DFT results

* C5H11KO8S (P21): r²SCAN+rVV10 2p orbital population per O atom (occupied states) 4.8, normalized first moment of the occupied O 2p projected density of states about the VBM -3.29 eV, 3p orbital population per S atom (occupied states) 1.5, normalized first moment of the occupied S 3p projected density of states about the VBM -6.42 eV
* Sc3Pd2Ag (P4/mmm): r2SCAN meta-GGA 3d orbital population per Sc atom (occupied states) 1.8, normalized first moment of the occupied Sc 3d projected density of states about EF -2.18 eV, 4d orbital population per Pd atom (occupied states) 9.3, normalized first moment of the occupied Pd 4d projected density of states about EF -3.72 eV, 4d orbital population per Ag atom (occupied states) 9.7, normalized first moment of the occupied Ag 4d projected density of states about EF -5.33 eV
* Ca2N (Fd-3m): r2SCAN meta-GGA 2p orbital population per N atom (occupied states) 4.9, normalized first moment of the occupied N 2p projected density of states about EF -2.44 eV
* Ti6GeC3 (P2_1/m): r2SCAN meta-GGA 2p orbital population per C atom (occupied states) 3.4, normalized first moment of the occupied C 2p projected density of states about EF -3.47 eV
* BaRhPdSb2 (P4/nmm): r2SCAN meta-GGA 5p orbital population per Ba atom (occupied states) 6.0, normalized first moment of the occupied Ba 5p projected density of states about EF -13.59 eV, 4d orbital population per Rh atom (occupied states) 8.6, normalized first moment of the occupied Rh 4d projected density of states about EF -2.38 eV, 4d orbital population per Pd atom (occupied states) 9.4, normalized first moment of the occupied Pd 4d projected density of states about EF -3.30 eV
* Ba3GeO5 (P4/ncc): r2SCAN meta-GGA 5p orbital population per Ba atom (occupied states) 5.9, normalized first moment of the occupied Ba 5p projected density of states about the VBM -11.37 eV, 4s orbital population per Ge atom (occupied states) 0.5, normalized first moment of the occupied Ge 4s projected density of states about the VBM -6.96 eV, 4p orbital population per Ge atom (occupied states) 1.0, normalized first moment of the occupied Ge 4p projected density of states about the VBM -4.23 eV
* VIr6Al5 (Immm): r2SCAN meta-GGA 3d orbital population per V atom (occupied states) 3.8, normalized first moment of the occupied V 3d projected density of states about EF -2.11 eV, 5d orbital population per Ir atom (occupied states) 8.2, normalized first moment of the occupied Ir 5d projected density of states about EF -4.07 eV, 3p orbital population per Al atom (occupied states) 2.2, normalized first moment of the occupied Al 3p projected density of states about EF -5.47 eV
* D019 LaAl3: r2SCAN meta-GGA 5d orbital population per La atom (occupied states) 2.5, normalized first moment of the occupied La 5d projected density of states about EF -1.79 eV, 4f orbital population per La atom (occupied states) 0.1, normalized first moment of the occupied La 4f projected density of states about EF -1.23 eV, 3p orbital population per Al atom (occupied states) 2.1, normalized first moment of the occupied Al 3p projected density of states about EF -2.90 eV